{"formula": "Li2LuTl", "sg": "Fm-3m", "xc": "DFT-r2SCAN", "theoretical density [g/cc]": 8.64, "decomposition energy (negative if stable) [meV per atom]": 30, "cohesive energy of the solid [eV atom⁻¹]": 2.63, "DOS(EF) [per eV per atom]": 0.19}
{"formula": "SnCl₂", "sg": "Pnma", "xc": "DFT-PBE", "theoretical density [g/cc]": 3.40, "decomposition energy (negative if stable) [meV per atom]": -218, "cohesive energy of the solid [eV atom⁻¹]": 3.06, "experiment": "density 3.95 g/cm³ (orthorhombic, 298 K), cohesive energy 3.13 eV per atom (heats of formation)"}
{"formula": "K3VSe4", "sg": "Cmc21", "case": "no spin", "xc": "DFT-PBE", "theoretical density [g/cc]": 3.07, "cohesive energy of the solid [eV atom⁻¹]": 3.36}
{"formula": "Na₂RbBO₃", "sg": "Pmmn", "xc": "DFT-r2SCAN", "theoretical density [g/cc]": 2.39, "decomposition energy (negative if stable) [meV per atom]": 197, "cohesive energy of the solid [eV atom⁻¹]": 4.46}
{"formula": "SmTl", "sg": "P4/mmm", "xc": "DFT-PBE", "theoretical density [g/cc]": 10.26, "decomposition energy (negative if stable) [meV per atom]": -32, "DOS(EF) [per eV per atom]": 0.70}
{"formula": "Cs₂TiTe₃O₉", "sg": "P6₃/m", "xc": "DFT-r2SCAN", "theoretical density [g/cc]": 4.51, "decomposition energy (negative if stable) [meV per atom]": 32, "cohesive energy of the solid [eV atom⁻¹]": 4.30}
{"formula": "YSc2Si2", "sg": "P42/mnm", "xc": "DFT-r2SCAN", "theoretical density [g/cc]": 3.73, "decomposition energy (negative if stable) [meV per atom]": 60, "cohesive energy of the solid [eV atom⁻¹]": 5.08, "DOS(EF) [per eV per atom]": 0.64}
{"formula": "SbCl₄F", "sg": "I4̄", "xc": "r2SCAN+D4", "theoretical density [g/cc]": 2.88, "decomposition energy (negative if stable) [meV per atom]": -1}
{"formula": "B2 RuSi", "xc": "DFT-PBE", "theoretical density [g/cc]": 8.47, "decomposition energy (negative if stable) [meV per atom]": 7, "cohesive energy of the solid [eV atom⁻¹]": 6.28, "DOS(EF) [per eV per atom]": 0.14, "experiment": "density 8.5 g/cm³ (β, B2)"}
{"formula": "FeCu₂F₉", "sg": "P3̄m1", "xc": "r2SCAN+U", "theoretical density [g/cc]": 3.67, "decomposition energy (negative if stable) [meV per atom]": 26}
{"formula": "Hf₂Y₂O₇", "sg": "Cmcm", "xc": "DFT-r2SCAN", "theoretical density [g/cc]": 7.76, "cohesive energy of the solid [eV atom⁻¹]": 7.51}
{"formula": "N₂H₈TcCl₆", "sg": "Fm3̄m", "xc": "r2SCAN+rVV10", "theoretical density [g/cc]": 2.47, "decomposition energy (negative if stable) [meV per atom]": -50, "cohesive energy of the solid [eV atom⁻¹]": 3.37}